{"formula": "LiThNS", "sg": "R-3m", "xc": "PET-MAD-S 1.6 (machine-learned potential)", "softest optical mode frequency at q = 0 (negative if unstable) [1/cm]": 86.19}
{"formula": "LiCdPO4", "sg": "I-4, No. 82", "xc": "DFT (r2SCAN)", "softest optical mode frequency at q = 0 (negative if unstable) [1/cm]": 131.3, "relative permittivity εr (electronic contribution, averaged over directions)": 2.658, "polarization-averaged long-wavelength refractive index": 1.630, "refractive index difference ne − no": 0.009}
{"formula": "Cd3HgSTe3", "sg": "Pm", "xc": "DFT-PBEsol", "softest optical mode frequency at q = 0 (negative if unstable) [1/cm]": 20.37}
{"formula": "TaCo5", "sg": "Cmmm, No. 65", "case": "in the TaRh5 lattice", "xc": "MACE-MPA-0 (machine-learned potential)", "softest optical mode frequency at q = 0 (negative if unstable) [1/cm]": 80.59}